We ran RPBE on Hf2Ti4SiGeO16 in I222 (remark: doubtful) and found that its harmonic mean of the directional hole effective masses is 2.169 mₑ.
We ran PET-OMAD-S+D3(BJ) (machine-learned potential) on a sheet of Bi4S3Te3 in C2/m (1 layer) and found that its E_form is -0.2 eV per atom.
We ran DFT-PBE on RhCoAl2 in P4/mmm and found that its elastic stiffness c12 is 128.9 GPa, its elastic stiffness c13 is 125.2 GPa, its elastic stiffness c33 is 318.6 GPa, its elastic stiffness c44 is 122.0 GPa, its highest spin moment of any atom is 0.322 μ_B and its Poisson's ratio (Voigt–Reuss–Hill average) is 0.257.
When neutral antisite As on the In sublattice (As_In) (site 2 of 2) in In2Ga3AlAs6 in P1 (24-atom supercell) is calculated with HSE06+D3(BJ), the calculated maximum gap around the Fermi energy is 0.442 eV and the calculated HOMO-LUMO energy gap ΔE_HL is 0.442 eV.
We ran r2SCAN+rVV10 on the (010) facet of HfZrTiN3 in Imm2 (6.7 Å thick film) and found that its work function φ is 2.4 eV.
We ran HSE06@PBE on the (110) facet of zinc-blende SiGe (9.9-Å-thick slab passivated with hydrogen) and found that its electron affinity (EA) is 3.2 eV.
When NaLiGe2Ta2O10 in C2 is calculated with DFT-r2SCAN, the harmonic mean of the directional hole effective masses is 4.517 mₑ.
We ran optB88-vdW on the (010) facet of AgGaSeTe in Cm (5.9 Å thick film) (remark: doubtful: it includes the strain energy of another functional's geometry) and found that its E_surf is 0.6 J m⁻².
When a neutral vacancy on the N sublattice (V_N) (next to 1 Ge, 1 Si and 2 Sn) in Sn3GeSi2N8 in Imm2 (28-atom supercell) is calculated with PBE+D3 (remark: doubtful), the total spin moment per cell is 0.321 μ_B and the highest spin moment of any atom is 0.056 μ_B.
When a sheet of InSbSeTe2 in R3m (2 monolayers) is calculated with DFT (LDA), the energy of cleavage is 0.3 J m⁻².
We ran DFT-PBEsol on CuPt-ordered InGaSb2 and found that its a is 4.467 Å, its lattice constant c is 21.94 Å, its crystal density is 5.624 g cm⁻³, its average distance from each atom to its closest neighbor is 2.694 Å and its separation of the closest pair of atoms is 2.647 Å.
We ran SevenNet-0 (machine-learned potential) on the (110) facet of TiNbRu2 in P4/mmm (4.4 Å thick film) and found that its E_surf is 1.2 J m⁻².
We ran DFT-PBE on the (100) facet of lithium zinc thiophosphate (LiZnPS4) in I-4 (11.4 Å thick film) and found that its calculated lowest direct band-gap energy E_dir is 2.805 eV.
We ran PBE+D3(BJ) on Bi substituting for S (6-fold site) in Sb2S3 in R-3m (under +1.5% of biaxial strain in the (0001) plane, 1 in 21) and found that its calculated maximum gap around the Fermi energy is 0.354 eV and its calculated HOMO-LUMO energy gap ΔE_HL is 0.000 eV. Measurements on undoped Sb2S3 (antimonite, Pnma) find a band gap of 1.7 eV.
We ran DFT-PBE on the (010) facet of FeCoB2 in Amm2 (8.6 Å thick film) and found that its average distance from each atom to its closest neighbor is 1.941 Å, its slab thickness d between the centres of the outermost atoms is 7.136 Å and its separation of the closest pair of atoms is 1.768 Å.
We ran DFT-HSE06 on a sheet of Bi2S2Se (remark: doubtful) and found that its VBM depth below vacuum is 6.6 eV.
We ran r2SCAN+D3(BJ) on a sheet of orthorhombic bismuth sulphide (2 monolayers) and found that its VBM depth below vacuum is 5.7 eV.
We ran revPBE on Li2TaNbO6 in C2 (remark: doubtful) and found that its electron effective mass is 5.77 mₑ.
We ran DFT-PBEsol on the (11-20) facet of copper chromium disulfide (CuCrS2) in R3m (3.5 Å thick film) and found that its work function φ is 4.8 eV.
We ran DFT-PBE on the (0001) facet of Fe3Co2 in R-3m (12.3 Å thick film) and found that its density of states N(E) averaged over approximately E_F ± 0.2 eV is 0.813 states/eV per atom, its spin polarization near E_F is -65.74 % and its highest spin moment of any atom is 2.629 μ_B.
When a sheet of 1T-PtSe2 in P-3m1 (1 layer) is calculated with PBE+D3(BJ), the energy of cleavage is 0.7 J m⁻².
When substitutional Mg on the In site (Mg_In) (site 2 of 3) in InAlAs2 in P1 (1 out of 6) is calculated with mBJ, the calculated maximum gap around the Fermi energy is 1.417 eV and the calculated HOMO-LUMO energy gap ΔE_HL is 0.000 eV.
When a sheet of GeBiSbTe4 in Pm (1 layer thick) is calculated with rev-vdW-DF2 (remark: doubtful), the VBM depth below vacuum is 4.8 eV.
When Hf3Ru3BiAsP in P-6 is calculated with SCAN, the density of states N(E) averaged over approximately E_F ± 0.4 eV is 0.433 states/eV per atom.
When a (010) film of CoFe (thickness ≈ 10 Å, indexed as {110} in the underlying cubic cell) is calculated with DFT-PBEsol, the magnetic moment is 2.2 μB per atom.
When a neutral vacancy on the C sublattice (V_C) (next to 1 Si and 3 W) in WSiC2 in P3m1 (36-atom cell, chemical potentials of the pure elements) is calculated with MACE-MPA-0 (machine-learned potential), the formation energy is 0.6 eV.
When the (010) facet of MgZn3O4 in Cm (8.1 Å thick film) is calculated with SevenNet-l3i5 (machine-learned potential), the E_surf is 1.0 J m⁻².
We ran PBEsol+D3(BJ) on a sheet of CdI2-type stannic selenide (2 monolayers) and found that its electron affinity (EA) is 5.3 eV. In experiments on SnSe2 (P-3m1), the electron affinity is 5.18 eV (n-type).
When Cd3Se2S in Cc is calculated with r2SCANh, the calculated bandgap is 1.7 eV.
When YSc2In3N6 in P3m1 is calculated with DFT-PBEsol, the a is 3.295 Å and the lattice constant c is 15.80 Å.
When SnPbSi4C3Ge3 in Cm is calculated with DFT-PBEsol, the density of states N(E) averaged over approximately E_F ± 0.4 eV is 0.256 states/eV per atom.
When MgZnSSe in P3m1 is calculated with DFT (LDA), the calculated bandgap is 1.4 eV.